DFT results

Formula	Space group	Functional	Average DOS within approximately ±0.2 eV of the Fermi level [states/eV per atom]	Isotropic shear modulus μ (Hill approximation) [GPa]	Hill Young's modulus E_H [GPa]	Elastic constant C11 [GPa]	Elastic constant C12 [GPa]	Elastic constant C13 [GPa]
Ca₂Rh₃Cd	#166	DFT (PBEsol)	0.926	43.28	115.1	178.0	95.02	69.66